Calculated properties

## tetragonal AuSn5Sb4 in #139
PET-OMAD-S (machine-learned potential) results
remark: without LO-TO splitting
top optical phonon: 130 cm-1